Calculations on Mg replacing Hf paired with Lu replacing Hf in m-HfO2 with HSE06 hybrid DFT (remark: the host may rearrange around Lu_Hf–Mg_Hf(0)) yield a total magnetization for charge state q = 0 of 1 μ_B.

With HSE06 hybrid DFT, we obtain for a vacancy on the O sublattice paired with a vacancy on the O sublattice in cubic Sc2O3 (space group Ia-3) a total magnetization for charge state q = +4 of 0 μ_B, a total magnetization for charge state q = +3 of 1 μ_B, a total magnetization for charge state q = +2 of 0 μ_B, a total magnetization for charge state q = +1 of 1 μ_B, a total magnetization for charge state q = 0 of 0 μ_B and a total magnetization for charge state q = -1 of 1 μ_B.

Calculations on P replacing Si paired with Hf replacing Si in beta-Si3N4 with HSE06 hybrid DFT (remark: some electrons of Hf_Si–P_Si(-5) may be the host's own; Hf_Si–P_Si(-5) may not be converged) yield a total magnetization for charge state q = -5 of 0 μ_B.

With HSE06 hybrid DFT, we obtain for Hf replacing Zr paired with Ca replacing Zr in monoclinic ZrO2 (remark: the host may rearrange around Ca_Zr–Hf_Zr(0)) a total magnetization for charge state q = 0 of 0 μ_B.